According to r²SCAN+rVV10, a (0001) slab of nevskite (bismuth monoselenide) has a surface energy σ of 0.15 J/m².

According to r²SCAN+rVV10, cadmium chloride [I-42d] has a volumetric mass density of 3.61 g/cm3, an energy relative to competing phases of 120 meV per atom and a cohesive energy of the solid of 2.63 eV atom⁻¹. Experimentally, CdCl2 (R-3m) has a density of 4 g/cm³ (298 K) and a cohesive energy of 177.6 kcal/mol (298 K).

At the r2SCAN level, the (20-21) surface of Y3SnN2 [P63/mmc] shows a surface energy σ of 1.25 J/m².

According to r2SCAN, fluorite-type platinum dialuminide(111) has an adsorption energy of CO calculated with the r²SCAN functional of -0.80 eV.